Computed values

According to r2SCAN+rVV10, K<sub>3</sub>RbCl<sub>4</sub> (I4/m, no. 87) has a formation energy of -2.2 eV/atom.
At the r2SCAN level, CsHg2AlF6 (P42/mmc) shows a formation energy of -2.7 eV/atom.
According to r2SCAN+U, Cr<sub>2</sub>SiO<sub>5</sub> (C2/c, no. 15) has a formation energy of -2.5 eV/atom.
According to r2SCAN, TlMgBa (P6<sub>3</sub>/mmc, no. 194) has a formation energy of -0.3 eV/atom.
Experimentally, SiO2 (phase not stated) has a formation enthalpy of -910.7 kJ/mol (298 K). According to r2SCAN, keatite SiO<sub>2</sub> has a formation energy of -3.0 eV/atom.
According to PBE, HoRbO<sub>2</sub> (R-3m, no. 166) has a formation energy of -2.7 eV/atom.
At the PBE level, LaBC<sub>3</sub> (Pbam, no. 55) shows a formation energy of -0.2 eV/atom.
According to r2SCAN+rVV10, MoLiS<sub>2</sub> (P-1, no. 2) has a formation energy of -1.2 eV/atom.
At the r2SCAN+rVV10 level, Ti<sub>2</sub>LiAsTe<sub>2</sub> (R-3m, no. 166) shows a formation energy of -1.0 eV/atom.
At the PBE level, Li2MnSn (Fm-3m) shows a formation energy of 0.0 eV/atom.
According to r2SCAN+rVV10, K<sub>3</sub>BP<sub>2</sub> (I4/mmm, no. 139) has a formation energy of -0.4 eV/atom.
According to r2SCAN+rVV10, NbCsBr<sub>3</sub> (P-6m2, no. 187) has a formation energy of -1.4 eV/atom.
According to r2SCAN, Fe<sub>2</sub>Mn<sub>5</sub>Se<sub>8</sub> (P-42m, no. 111) has a formation energy of -0.7 eV/atom.
According to r2SCAN, KLi6AsSe2 (P4/nmm) has a formation energy of -1.1 eV/atom.
At the r2SCAN+U level, Ni<sub>2</sub>NaO<sub>4</sub> (P2/m, no. 10) shows a formation energy of -1.0 eV/atom.
At the r2SCAN level, Lu<sub>5</sub>Se<sub>4</sub> (R-3m, no. 166) shows a formation energy of -1.6 eV/atom.
At the r2SCAN+U level, MnNi<sub>3</sub>Cl<sub>8</sub> (P2/m, no. 10) shows a formation energy of -1.2 eV/atom.
At the r2SCAN level, Cd<sub>4</sub>La (I4/mmm, no. 139) shows a formation energy of -0.3 eV/atom.
At the r2SCANh level, Ba2Sr2Bi2O9 (P-3m1) shows a formation energy of -2.1 eV/atom.
At the r2SCAN+rVV10 level, Sr<sub>2</sub>SnO<sub>8</sub>H<sub>8</sub> (P2<sub>1</sub>/c, no. 14) shows a formation energy of -1.7 eV/atom.
At the r2SCAN level, AlNaGeO<sub>4</sub> (Pnma, no. 62) shows a formation energy of -2.4 eV/atom.
According to r2SCANh, Al<sub>2</sub>CuAgS<sub>4</sub> (I-4, no. 82) has a formation energy of -1.0 eV/atom.
At the r2SCAN+U level, Mn<sub>4</sub>LiO<sub>5</sub> (P2, no. 3) shows a formation energy of -1.9 eV/atom.
At the r2SCAN+D4 level, BiSbCl6 (P21) shows a formation energy of -1.1 eV/atom.
At the r2SCAN+U level, FeNb2O6 (C2/m) shows a formation energy of -2.6 eV/atom.
At the r2SCAN level, CuFrF<sub>3</sub> (C2/c, no. 15) shows a formation energy of -2.3 eV/atom.
At the r2SCAN level, Cu3Hg(OH)6Cl2 (R-3m) shows a formation energy of -0.9 eV/atom.
At the r2SCAN level, Ge<sub>4</sub>P<sub>3</sub>H<sub>7</sub> (P1, no. 1) shows a formation energy of 0.0 eV/atom.
At the r2SCAN level, Ti2FeAu2 (I4/mmm) shows a formation energy of -0.4 eV/atom.
At the r2SCAN+rVV10 level, CaSHBr (P6<sub>3</sub>mc, no. 186) shows a formation energy of -1.5 eV/atom.
At the r2SCAN level, Lu<sub>2</sub>H<sub>2</sub>TeSe (P3m1, no. 156) shows a formation energy of -1.3 eV/atom.
At the r2SCAN level, AuLi<sub>2</sub>F<sub>6</sub> (P4<sub>2</sub>/mnm, no. 136) shows a formation energy of -2.0 eV/atom.